Computed values

| Crystal | System | Theory | Remark | Shortest O-Ru bond distance [Å] | Maximum bond distance r_max(O–Ru) [Å] | O–Ti bond length to the adsorbate [Å] |
|---|---|---|---|---|---|---|
| Ru(0001), with a quarter layer of O in hcp hollows (2×2) | surface O atom (bonded to 3 Ru, and to Ti of the adsorbate; 0.4 Å above the adsorbate-free surface's top heavy atom; one of 2 alike) beside the adsorbed product of the step TiCl4 → TiCl3* + Cl*, coverage 0.99 per nm² | r2SCAN+rVV10 | the product may have lower forms | 2.17 | 2.22 | 1.83 |